Formula	Space group	System	Theory	Remark	Result
LaRu2Si2	I4/mmm	in the URu2Si2 lattice	PBEsol	-	electronic density of states near the Fermi level (within about 0.2 eV) 0.462 states/eV per atom
AgInGa5	P4/mmm	-	PBEsol	-	electronic density of states near the Fermi level (within about 0.2 eV) 0.375 states/eV per atom
Rh5Fe	P4/mmm	under an applied pressure of 10 GPa	r2SCAN	not the ground state	electronic density of states near the Fermi level (within about 0.2 eV) 1.145 states/eV per atom; spin polarisation of the electronic states near the Fermi level -0.17 %; maximum local spin moment 2.939 Bohr magnetons
AgSn2Sb	R-3m	-	r2SCAN	-	electronic density of states near the Fermi level (within about 0.2 eV) 0.395 states/eV per atom; mean Fermi velocity ⟨v_F⟩ 10.05 10⁵ m/s
Ca2Ti2As2OCl2	I4/mmm	-0.75% biaxial strain parallel to (001)	PBEsol	-	electronic density of states near the Fermi level (within about 0.2 eV) 0.465 states/eV per atom; maximum local spin moment 0.000 Bohr magnetons; strain energy E_s 1.474 meV/atom; average in-plane stress (σ_xx + σ_yy)/2 (tensile > 0) -1.678 GPa
layered perovskite Sr2MoO4	-	+1% uniaxial strain parallel to [001]	r2SCAN	-	electronic density of states near the Fermi level (within about 0.2 eV) 0.316 states/eV per atom; strain energy E_s 0.842 meV/atom; uniaxial stress (tension positive) 2.009 GPa
ZrCo5	Cmmm	-	LDA	-	electronic density of states near the Fermi level (within about 0.2 eV) 0.962 states/eV per atom; spin polarisation of the electronic states near the Fermi level -42.75 %; maximum local spin moment 1.291 Bohr magnetons
TiNb3W3Al	R3	+1.5% uniaxial strain parallel to [11-20]	LDA	-	electronic density of states near the Fermi level (within about 0.2 eV) 0.666 states/eV per atom
AgCuAu3Sn3	P3m1	+3% biaxial strain in the (10-10) plane	r2SCAN	-	electronic density of states near the Fermi level (within about 0.2 eV) 0.351 states/eV per atom; average in-plane stress (σ_xx + σ_yy)/2 (tensile > 0) 1.943 GPa
Ta3MoN2	P3m1	-	HISS+SOC	-	electronic density of states near the Fermi level (within about 0.2 eV) 0.422 states/eV per atom
HfPt2Al	Fm-3m	-	r2SCAN+SOC	-	electronic density of states near the Fermi level (within about 0.2 eV) 0.502 states/eV per atom; mean Fermi velocity ⟨v_F⟩ 6.504 10⁵ m/s
Fe2Ni4SeS3	Cm	-	PBEsol	-	electronic density of states near the Fermi level (within about 0.2 eV) 0.560 states/eV per atom
YSnGe	P6_3/mmc	-	PBEsol	doubtful	electronic density of states near the Fermi level (within about 0.2 eV) 0.505 states/eV per atom
vanadium(IV) oxide (VO2)	Fmm2	in the TaO2 lattice	r2SCAN	-	electronic density of states near the Fermi level (within about 0.2 eV) 0.176 states/eV per atom; mean Fermi velocity ⟨v_F⟩ 3.169 10⁵ m/s; spin polarisation of the electronic states near the Fermi level 96.46 %; maximum local spin moment 0.955 Bohr magnetons
ordered Hf0.5Ti2.5Sn2	P4/m	-0.75% biaxial strain parallel to (001)	revTPSS	-	electronic density of states near the Fermi level (within about 0.2 eV) 0.902 states/eV per atom
Sc5In4Ge	P4/mmm	+3% biaxial strain parallel to (110)	PBEsol	-	electronic density of states near the Fermi level (within about 0.2 eV) 1.135 states/eV per atom; strain energy E_s 13.99 meV/atom; average in-plane stress (σ_xx + σ_yy)/2 (tensile > 0) 3.540 GPa
CrB-type manganese monoboride	-	+2% biaxial strain parallel to (001)	LDA	-	electronic density of states near the Fermi level (within about 0.2 eV) 0.784 states/eV per atom; mean Fermi velocity ⟨v_F⟩ 2.389 10⁵ m/s; spin polarisation of the electronic states near the Fermi level 25.10 %; maximum local spin moment 1.592 Bohr magnetons
Sc3Se2S2	C2/m	-	AM05	-	electronic density of states near the Fermi level (within about 0.2 eV) 0.456 states/eV per atom
Co2AgRu4	Imm2	-	r2SCAN-L	-	electronic density of states near the Fermi level (within about 0.2 eV) 1.155 states/eV per atom; spin polarisation of the electronic states near the Fermi level -23.28 %; maximum local spin moment 1.516 Bohr magnetons
CaZn	Cmcm	-	PBEsol	-	electronic density of states near the Fermi level (within about 0.2 eV) 0.814 states/eV per atom
NiPd5Si3	I-4m2	-	HSEsol	-	electronic density of states near the Fermi level (within about 0.2 eV) 0.330 states/eV per atom
CrB-type scandium monosilicide	Cmcm	ε_biax = +3% in the (100) plane, all other strains zero	LDA	-	electronic density of states near the Fermi level (within about 0.2 eV) 0.606 states/eV per atom; mean Fermi velocity ⟨v_F⟩ 3.826 10⁵ m/s
ordered Zr1.5Ti0.5VGe2	Amm2	-	PBEsol	-	electronic density of states near the Fermi level (within about 0.2 eV) 0.618 states/eV per atom
HfFe5	F-43m	-2% biaxial strain parallel to (001)	r2SCAN	-	electronic density of states near the Fermi level (within about 0.2 eV) 0.371 states/eV per atom; spin polarisation of the electronic states near the Fermi level -30.78 %; maximum local spin moment 3.034 Bohr magnetons; orbital magnetic moment μ_L of the most magnetic species 0.043 Bohr magnetons; strain energy E_s 10.56 meV/atom; average in-plane stress (σ_xx + σ_yy)/2 (tensile > 0) -6.543 GPa
HfFeCu4	F-43m	-	mBEEF	-	electronic density of states near the Fermi level (within about 0.2 eV) 1.418 states/eV per atom; spin polarisation of the electronic states near the Fermi level -66.64 %; maximum local spin moment 3.038 Bohr magnetons
In3B2SbAs4	Imm2	-3.6% strain along [100], no Poisson relaxation	r2SCAN	-	electronic density of states near the Fermi level (within about 0.2 eV) 0.121 states/eV per atom; uniaxial stress (tension positive) -3.647 GPa
Au3In4Sn	P4mm	in the Cu3In4Sn lattice	r2SCAN	doubtful	electronic density of states near the Fermi level (within about 0.2 eV) 0.356 states/eV per atom
YRuIn5	P4/mmm	-	PBEsol	-	electronic density of states near the Fermi level (within about 0.2 eV) 0.393 states/eV per atom
V3Te4	C2/m	shear strain of +1.5% between the [100] and [010] directions	r2SCAN	-	electronic density of states near the Fermi level (within about 0.2 eV) 0.545 states/eV per atom; spin polarisation of the electronic states near the Fermi level 16.96 %; maximum local spin moment 2.229 Bohr magnetons
MgVCo4Ga2	P4/mmm	in the MgVRh4Ga2 lattice	LDA	-	electronic density of states near the Fermi level (within about 0.2 eV) 0.927 states/eV per atom; spin polarisation of the electronic states near the Fermi level 43.16 %; maximum local spin moment 0.320 Bohr magnetons
Hf5In2N3	R-3m	-	PBEsol	-	electronic density of states near the Fermi level (within about 0.2 eV) 0.368 states/eV per atom
Co3AgAu3	I4mm	-	v2-sregTM	-	electronic density of states near the Fermi level (within about 0.2 eV) 0.655 states/eV per atom; spin polarisation of the electronic states near the Fermi level -60.93 %; maximum local spin moment 1.917 Bohr magnetons